{"compound": "monoclinic HfO2", "space_group": "#14", "system": "bismuth substituting for hafnium, spin state with total moment 0 μB for defect charge +1 and 1 μB for defect charge 0", "method": "HSE06 + one-dimensional multiphonon theory", "remark": "one charge is never the lowest (negative U); other routes probably dominate; such values missed their lab check badly, and real capture can be far faster", "direct multiphonon-emission cross section for conduction-band electron capture at 300 K, q = +1 [cm²]": 8.7e-24, "direct multiphonon-emission cross section for conduction-band electron capture at 150 K, q = +1 [cm²]": 2.2e-24, "direct multiphonon-emission cross section for conduction-band electron capture at 450 K, q = +1 [cm²]": 9e-23, "electron capture coefficient C_n at 300 K by direct multiphonon capture, initial charge state +1 [cm³/s]": 8.2e-17, "apparent activation energy for thermally activated electron capture, from σ_n(T) near 300 K, capture at charge +1 [eV]": 0.11}